First-principles data

compound & system & theory & remark & theoretical Eg (undoped host) [eV] \\
\hline
3C-SiC (F-43m) containing 1.5×10²¹ cm⁻³ of substitutional S_Si (3.12% of the Si sublattice) & periodic array of neutral dopants, at the undoped r2SCAN lattice, site symmetry 3m, no spin-orbit coupling & HSE06 on r²SCAN geometries & not checked against measurements & 2.223 \\